Relaxed structures from a DFT study of Ru on Si's site at the 90° Shockley partial in Si (Fd-3m)

They can include metastable forms and reference structures, such as a clean host or a free molecule. Learned potentials proposed many of the starting structures, and made any amorphous part.

The defect in the dipole's cell (RuSi575), relaxed in r2SCAN:
576
Lattice="18.8602 -18.9094 0.0129 21.0645 18.9094 -0.0214 0 0 15.3992" pbc="T T T"
Si 19.641 -16.149 0.021
Si 21.829 -15.347 0.02
Si 15.072 -12.996 0.014
Si 21.74 -12.989 0.014
Si 17.293 -12.202 0.017
Si 23.925 -12.158 0.012
Si 10.55 -9.868 0.016
Si 17.263 -9.836 0.012
Si 23.902 -9.815 0.007
Si 19.488 -9.051 0.011
Si 19.52 -6.691 0.01
Si 8.259 -5.885 0.01
Si 15.07 -5.896 0.005
Si 21.748 -5.901 0.006
Si 28.349 -5.916 0.015
Si 28.403 -3.564 0.014
Si 34.796 -3.622 0.003
Si 15.168 -3.529 0.003
Si 21.853 -3.542 0.006
Si 3.679 -2.759 0.022
Si 17.442 -2.755 0.003
Si 24.088 -2.752 -0.003
Si 17.739 -0.405 0.012
Si 1.081 0.397 0.036
Si 20.261 2.748 0.004
Si 34.012 2.714 0.01
Si 7.34 2.791 0.002
Si 13.744 2.896 0.016
Si 29.342 3.413 0.037
Si 22.512 3.542 0.003
Si 36.224 3.548 0.003
Si 15.954 3.608 0.006
Si 29.369 5.815 0.017
Si 16.015 5.944 0.009
Si 22.619 5.901 0.002
Si 31.612 6.64 0
Si 18.226 6.712 0.003
Si 24.864 6.674 0.004
Si 24.894 9.042 0.003
Si 11.643 9.067 -0.01
Si 18.247 9.058 0.007
Si 13.846 9.836 0.028
Si 20.456 9.849 0
Si 27.13 9.822 0.013
Si 20.421 12.205 0
Si 27.104 12.2 0.002
Si 16.015 12.951 0
Si 22.631 12.994 -0.003
Si 22.536 15.353 -0.003
Si 18.097 16.135 0.001
Si 30.599 -2.739 0.119
Si 3.347 -0.399 0.084
Si 7.629 0.428 0.073
Si 13.82 12.171 0.059
Si 13.349 0.614 0.262
Ru 31.258 -0.569 0.656
Si 11.135 0.617 1.255
Si 11.719 -3.425 1.806
Si 33.383 -0.581 1.753
Si 10.578 2.869 1.76
Si 16.323 -16.143 1.944
Si 18.525 -15.344 1.946
Si 18.424 -12.987 1.939
Si 25.027 -12.955 1.922
Si 13.903 -12.253 1.938
Si 20.631 -12.197 1.937
Si 13.896 -9.861 1.929
Si 20.599 -9.841 1.932
Si 27.191 -9.81 1.905
Si 16.135 -9.061 1.939
Si 29.409 -9.08 1.924
Si 9.432 -9.045 1.942
Si 22.807 -9.042 1.933
Si 29.406 -6.756 1.928
Si 16.168 -6.685 1.94
Si 22.835 -6.692 1.93
Si 9.435 -6.639 1.93
Si 18.415 -5.906 1.936
Si 25.051 -5.911 1.922
Si 11.687 -5.825 1.869
Si 25.14 -3.561 1.923
Si 18.519 -3.542 1.939
Si 20.77 -2.751 1.928
Si 27.36 -2.799 1.945
Si 14.057 -2.701 1.907
Si 27.632 -0.452 1.869
Si 21.047 -0.4 1.911
Si 23.32 0.388 1.859
Si 37.709 0.406 1.925
Si 23.624 2.737 1.914
Si 4.077 2.762 1.935
Si 16.967 2.758 1.935
Si 32.751 3.39 1.929
Si 19.194 3.547 1.931
Si 25.92 3.482 1.908
Si 6.228 3.611 1.905
Si 12.712 3.732 1.921
Si 32.73 5.801 1.921
Si 19.297 5.902 1.928
Si 25.992 5.86 1.916
Si 12.735 6.04 1.93
Si 14.949 6.744 1.934
Si 21.522 6.697 1.926
Si 8.345 6.774 1.861
Si 28.27 9.019 1.936
Si 14.951 9.072 1.945
Si 21.555 9.057 1.927
Si 17.152 9.85 1.931
Si 23.781 9.844 1.925
Si 17.116 12.192 1.932
Si 23.755 12.209 1.925
Si 19.309 12.989 1.926
Si 25.979 13.005 1.927
Si 19.211 15.339 1.922
Si 21.396 16.143 1.92
Si 21.08 18.502 1.932
Si 31.583 -5.943 2
Si 4.833 -3.537 1.951
Si 33.763 -2.873 1.965
Si 7.057 -2.707 1.958
Si 14.529 -0.372 2.009
Si 4.478 0.414 2.004
Si 16.747 0.403 1.959
Si 30.443 2.565 1.969
Si 28.256 6.615 1.953
Si 31.558 -3.586 2.084
Si 6.791 -0.34 2.108
Si 29.876 0.215 2.288
Si 11.232 -0.341 3.462
Si 34.295 0.358 3.739
Si 9.469 3.686 3.695
Si 26.09 -9.069 3.838
Si 12.776 -9.034 3.846
Si 26.094 -6.742 3.848
Si 12.792 -6.633 3.824
Si 21.85 -3.549 3.848
Si 24.077 -2.761 3.844
Si 10.658 -2.649 3.753
Si 24.305 -0.41 3.814
Si 36.593 -0.416 3.809
Si 26.529 0.357 3.762
Si 33.996 2.715 3.841
Si 13.685 2.784 3.826
Si 22.526 3.538 3.84
Si 36.218 3.54 3.841
Si 22.63 5.902 3.844
Si 9.451 6.011 3.763
Si 24.878 6.678 3.838
Si 11.643 6.778 3.85
Si 24.911 9.055 3.843
Si 27.147 12.247 3.846
Si 22.62 12.984 3.848
Si 22.519 15.341 3.845
Si 19.647 -16.146 3.872
Si 21.833 -15.342 3.872
Si 15.07 -13.006 3.86
Si 21.735 -12.991 3.862
Si 17.293 -12.21 3.863
Si 23.927 -12.194 3.857
Si 10.548 -9.876 3.862
Si 23.891 -9.851 3.854
Si 17.265 -9.846 3.859
Si 19.49 -9.059 3.857
Si 19.523 -6.699 3.855
Si 28.308 -6.038 3.853
Si 15.054 -5.87 3.863
Si 21.747 -5.904 3.853
Si 8.322 -5.806 3.864
Si 28.328 -3.732 3.862
Si 34.829 -3.62 3.901
Si 15.127 -3.493 3.869
Si 8.31 -3.39 3.855
Si 3.655 -2.767 3.866
Si 17.421 -2.742 3.865
Si 3.334 -0.406 3.874
Si 17.723 -0.392 3.92
Si 1.101 0.404 3.854
Si 13.43 0.427 3.9
Si 19.995 0.397 3.868
Si 20.273 2.748 3.852
Si 27 2.682 3.862
Si 7.295 2.894 3.857
Si 29.354 3.355 3.937
Si 15.901 3.557 3.856
Si 29.371 5.778 3.891
Si 15.992 5.909 3.857
Si 31.611 6.627 3.851
Si 18.208 6.69 3.852
Si 18.237 9.04 3.851
Si 11.638 9.099 3.855
Si 13.849 9.841 3.867
Si 20.445 9.838 3.852
Si 27.152 9.853 3.851
Si 13.83 12.171 3.89
Si 20.413 12.194 3.851
Si 16.023 12.952 3.871
Si 18.116 16.144 3.851
Si 30.458 -2.867 4.046
Si 7.702 0.603 4.125
Si 29.893 -0.626 4.558
Si 9.906 0.608 5.124
Si 27.683 -0.617 5.532
Si 10.445 2.853 5.627
Si 11.709 -3.435 5.739
Si 33.428 -0.433 5.746
Si 37.708 0.399 5.73
Si 8.357 6.749 5.713
Si 16.303 -16.152 5.793
Si 18.51 -15.356 5.796
Si 18.415 -12.997 5.791
Si 25.023 -12.944 5.796
Si 13.942 -12.206 5.785
Si 20.623 -12.207 5.789
Si 20.588 -9.852 5.786
Si 13.916 -9.831 5.771
Si 27.195 -9.828 5.759
Si 9.43 -9.052 5.787
Si 22.796 -9.06 5.779
Si 29.4 -9.063 5.793
Si 16.151 -9.047 5.781
Si 16.181 -6.68 5.777
Si 22.816 -6.714 5.78
Si 29.398 -6.741 5.8
Si 9.433 -6.649 5.785
Si 31.604 -6 5.842
Si 18.426 -5.905 5.779
Si 25.027 -5.945 5.773
Si 11.68 -5.833 5.763
Si 4.818 -3.553 5.782
Si 25.086 -3.61 5.776
Si 18.532 -3.546 5.777
Si 27.294 -2.9 5.766
Si 20.783 -2.751 5.776
Si 33.709 -2.796 5.797
Si 7.026 -2.709 5.772
Si 14.017 -2.695 5.817
Si 21.066 -0.402 5.784
Si 4.315 0.407 5.827
Si 16.588 0.409 5.843
Si 23.307 0.4 5.761
Si 23.606 2.75 5.772
Si 4.079 2.772 5.785
Si 16.954 2.751 5.782
Si 19.19 3.54 5.773
Si 25.884 3.519 5.766
Si 32.86 3.51 5.791
Si 6.236 3.63 5.801
Si 12.658 3.587 5.753
Si 12.703 5.932 5.76
Si 19.296 5.898 5.775
Si 25.977 5.885 5.771
Si 32.785 5.882 5.776
Si 28.238 6.639 5.789
Si 14.913 6.706 5.779
Si 21.524 6.688 5.77
Si 14.932 9.049 5.79
Si 21.555 9.048 5.773
Si 28.263 9.032 5.776
Si 17.145 9.815 5.779
Si 23.781 9.832 5.77
Si 17.122 12.155 5.781
Si 23.75 12.197 5.769
Si 19.306 12.986 5.776
Si 25.972 12.991 5.769
Si 19.219 15.343 5.777
Si 21.407 16.145 5.774
Si 21.109 18.509 5.756
Si 31.583 -3.681 5.905
Si 6.525 -0.374 5.885
Si 14.265 -0.333 5.945
Si 30.642 2.666 5.88
Si 31.237 0.363 6.179
Si 9.813 -0.373 7.31
Si 26.761 0.332 7.535
Si 10.407 -2.681 7.596
Si 24.444 -0.411 7.637
Si 34.514 0.37 7.638
Si 9.464 3.676 7.587
Si 9.442 5.999 7.64
Si 19.641 -16.15 7.723
Si 21.829 -15.348 7.721
Si 15.072 -12.996 7.716
Si 21.739 -12.991 7.714
Si 17.293 -12.202 7.718
Si 23.923 -12.162 7.712
Si 10.549 -9.866 7.716
Si 17.263 -9.836 7.712
Si 23.899 -9.82 7.707
Si 12.785 -9.052 7.697
Si 19.488 -9.052 7.711
Si 26.106 -9.039 7.684
Si 12.814 -6.667 7.674
Si 19.519 -6.691 7.71
Si 26.127 -6.699 7.698
Si 8.259 -5.885 7.708
Si 15.07 -5.895 7.704
Si 21.747 -5.902 7.706
Si 28.34 -5.932 7.72
Si 28.384 -3.588 7.726
Si 34.808 -3.634 7.697
Si 8.184 -3.511 7.699
Si 15.168 -3.529 7.703
Si 21.85 -3.543 7.706
Si 3.681 -2.759 7.723
Si 17.442 -2.754 7.702
Si 24.085 -2.754 7.698
Si 17.739 -0.405 7.71
Si 36.723 -0.412 7.681
Si 1.08 0.396 7.744
Si 19.978 0.399 7.689
Si 20.262 2.748 7.701
Si 27.023 2.692 7.66
Si 34.016 2.706 7.72
Si 7.34 2.79 7.702
Si 13.744 2.896 7.714
Si 29.333 3.429 7.73
Si 22.513 3.542 7.697
Si 36.226 3.549 7.709
Si 15.953 3.61 7.703
Si 29.363 5.825 7.712
Si 16.014 5.947 7.704
Si 22.619 5.901 7.699
Si 31.609 6.643 7.698
Si 11.646 6.741 7.681
Si 18.227 6.71 7.702
Si 24.865 6.675 7.698
Si 24.894 9.042 7.699
Si 11.644 9.063 7.689
Si 18.248 9.055 7.707
Si 13.849 9.826 7.724
Si 20.456 9.848 7.699
Si 27.131 9.819 7.704
Si 20.422 12.204 7.7
Si 27.104 12.198 7.697
Si 16.021 12.94 7.696
Si 22.631 12.993 7.697
Si 22.537 15.352 7.699
Si 18.105 16.133 7.698
Si 3.347 -0.4 7.788
Si 7.628 0.427 7.773
Si 13.828 12.157 7.756
Si 30.598 -2.857 7.861
Si 13.349 0.614 7.961
Si 31.139 -0.615 8.362
Si 11.135 0.617 8.954
Si 33.332 -0.607 9.394
Si 11.72 -3.423 9.505
Si 10.579 2.868 9.459
Si 16.322 -16.148 9.647
Si 18.523 -15.346 9.647
Si 18.423 -12.989 9.64
Si 25.024 -12.96 9.622
Si 13.896 -12.255 9.638
Si 20.63 -12.198 9.637
Si 13.893 -9.862 9.63
Si 20.597 -9.842 9.632
Si 27.187 -9.82 9.605
Si 16.133 -9.062 9.639
Si 29.405 -9.096 9.624
Si 9.431 -9.041 9.641
Si 22.805 -9.042 9.633
Si 29.4 -6.777 9.63
Si 16.166 -6.686 9.64
Si 22.834 -6.692 9.63
Si 9.435 -6.637 9.629
Si 18.413 -5.907 9.636
Si 25.049 -5.91 9.623
Si 11.687 -5.823 9.568
Si 25.138 -3.558 9.624
Si 18.516 -3.542 9.638
Si 33.746 -2.898 9.639
Si 20.767 -2.751 9.627
Si 14.057 -2.699 9.607
Si 21.042 -0.399 9.61
Si 27.6 -0.43 9.576
Si 23.311 0.391 9.559
Si 37.695 0.4 9.637
Si 23.618 2.74 9.612
Si 4.076 2.76 9.636
Si 16.967 2.76 9.633
Si 32.731 3.384 9.632
Si 19.196 3.547 9.63
Si 25.911 3.492 9.606
Si 6.227 3.607 9.606
Si 12.712 3.731 9.62
Si 32.72 5.8 9.621
Si 19.298 5.902 9.628
Si 25.987 5.868 9.615
Si 12.735 6.038 9.629
Si 28.248 6.631 9.648
Si 14.95 6.739 9.633
Si 21.523 6.696 9.625
Si 8.342 6.767 9.561
Si 28.266 9.029 9.632
Si 14.955 9.066 9.644
Si 21.556 9.056 9.626
Si 17.154 9.847 9.631
Si 23.782 9.842 9.624
Si 17.118 12.189 9.632
Si 23.756 12.208 9.625
Si 19.309 12.988 9.627
Si 25.98 13.002 9.625
Si 19.21 15.339 9.624
Si 21.395 16.142 9.622
Si 21.072 18.5 9.64
Si 31.592 -6.012 9.718
Si 4.834 -3.539 9.651
Si 27.355 -2.788 9.651
Si 7.057 -2.708 9.658
Si 14.53 -0.371 9.708
Si 4.478 0.412 9.706
Si 16.748 0.405 9.658
Si 30.38 2.648 9.717
Si 31.573 -3.689 9.793
Si 6.791 -0.341 9.809
Si 29.795 0.344 9.995
Si 11.234 -0.341 11.162
Si 34.214 0.325 11.429
Si 9.469 3.683 11.395
Si 26.089 -9.069 11.537
Si 12.776 -9.031 11.546
Si 26.092 -6.742 11.546
Si 12.792 -6.631 11.524
Si 28.307 -6.04 11.549
Si 21.846 -3.55 11.548
Si 24.072 -2.758 11.543
Si 10.659 -2.648 11.453
Si 24.288 -0.404 11.518
Si 36.541 -0.422 11.508
Si 26.504 0.374 11.465
Si 33.979 2.697 11.534
Si 13.686 2.785 11.527
Si 22.525 3.54 11.541
Si 36.205 3.528 11.539
Si 22.629 5.903 11.545
Si 9.45 6.008 11.463
Si 24.877 6.681 11.541
Si 24.911 9.057 11.544
Si 27.147 12.248 11.547
Si 22.62 12.983 11.548
Si 22.517 15.34 11.546
Si 18.104 16.144 11.548
Si 19.647 -16.147 11.572
Si 21.832 -15.343 11.572
Si 15.062 -13.014 11.559
Si 21.734 -12.992 11.562
Si 17.286 -12.216 11.562
Si 23.926 -12.194 11.557
Si 10.547 -9.87 11.561
Si 17.262 -9.85 11.559
Si 23.89 -9.851 11.554
Si 19.487 -9.061 11.557
Si 19.52 -6.701 11.555
Si 15.054 -5.869 11.563
Si 21.745 -5.905 11.553
Si 8.322 -5.805 11.564
Si 28.331 -3.733 11.557
Si 34.814 -3.614 11.589
Si 15.127 -3.491 11.568
Si 8.31 -3.389 11.555
Si 3.654 -2.77 11.567
Si 17.421 -2.741 11.565
Si 3.332 -0.409 11.576
Si 17.722 -0.391 11.62
Si 1.098 0.403 11.557
Si 13.431 0.427 11.6
Si 19.994 0.397 11.57
Si 20.273 2.748 11.553
Si 26.98 2.701 11.565
Si 7.295 2.892 11.557
Si 15.903 3.557 11.556
Si 29.352 5.827 11.602
Si 15.993 5.909 11.559
Si 31.606 6.635 11.552
Si 18.209 6.69 11.553
Si 11.643 6.774 11.551
Si 18.236 9.041 11.554
Si 11.638 9.093 11.557
Si 13.856 9.816 11.576
Si 20.446 9.838 11.552
Si 27.151 9.855 11.553
Si 13.842 12.137 11.605
Si 20.412 12.194 11.552
Si 16.019 12.954 11.566
Si 30.464 -2.868 11.724
Si 29.312 3.434 11.656
Si 7.704 0.602 11.825
Si 29.892 -0.611 12.197
Si 9.908 0.608 12.825
Si 27.684 -0.615 13.207
Si 10.446 2.852 13.328
Si 11.71 -3.434 13.439
Si 37.683 0.392 13.421
Si 8.356 6.749 13.413
Si 16.299 -16.156 13.488
Si 18.507 -15.358 13.494
Si 18.413 -12.998 13.49
Si 25.023 -12.944 13.495
Si 13.938 -12.209 13.483
Si 20.622 -12.208 13.488
Si 20.588 -9.852 13.485
Si 13.914 -9.832 13.469
Si 27.194 -9.828 13.458
Si 22.796 -9.06 13.478
Si 29.398 -9.065 13.492
Si 9.43 -9.049 13.489
Si 16.15 -9.048 13.481
Si 16.18 -6.681 13.477
Si 22.816 -6.713 13.479
Si 29.396 -6.743 13.496
Si 9.434 -6.648 13.485
Si 31.599 -6.006 13.536
Si 18.425 -5.905 13.479
Si 25.027 -5.941 13.471
Si 11.681 -5.832 13.463
Si 4.818 -3.554 13.482
Si 25.085 -3.607 13.472
Si 18.532 -3.546 13.477
Si 27.293 -2.896 13.457
Si 20.782 -2.751 13.476
Si 33.696 -2.809 13.491
Si 7.027 -2.71 13.472
Si 14.017 -2.694 13.517
Si 33.359 -0.463 13.476
Si 21.064 -0.401 13.488
Si 4.318 0.407 13.525
Si 16.589 0.409 13.544
Si 23.303 0.402 13.47
Si 4.079 2.772 13.484
Si 16.955 2.751 13.483
Si 23.602 2.751 13.477
Si 19.19 3.54 13.475
Si 25.877 3.523 13.477
Si 32.847 3.505 13.483
Si 6.236 3.63 13.501
Si 12.659 3.586 13.453
Si 12.703 5.932 13.462
Si 19.296 5.899 13.476
Si 25.974 5.889 13.476
Si 32.78 5.879 13.472
Si 14.915 6.701 13.485
Si 21.524 6.688 13.472
Si 28.232 6.656 13.506
Si 14.935 9.041 13.501
Si 21.555 9.048 13.474
Si 28.26 9.044 13.485
Si 17.143 9.821 13.48
Si 23.782 9.832 13.472
Si 17.117 12.164 13.481
Si 23.751 12.197 13.47
Si 19.303 12.988 13.476
Si 25.972 12.99 13.471
Si 19.21 15.345 13.476
Si 21.4 16.146 13.473
Si 21.094 18.508 13.453
Si 31.571 -3.686 13.6
Si 6.526 -0.375 13.585
Si 14.266 -0.333 13.646
Si 30.614 2.684 13.555
Si 31.157 0.37 13.88
Si 9.813 -0.373 15.01
Si 26.783 0.323 15.233
Si 10.408 -2.682 15.296
Si 24.457 -0.411 15.336
Si 34.482 0.374 15.337
Si 9.465 3.677 15.287
Si 9.442 6.001 15.34
Si 12.785 -9.053 15.397
Si 26.111 -9.03 15.382
Si 12.814 -6.667 15.374
Si 26.134 -6.688 15.395
Si 8.184 -3.511 15.399
Si 36.71 -0.411 15.383
Si 19.978 0.398 15.392
Si 27.03 2.684 15.36
Si 11.646 6.744 15.382
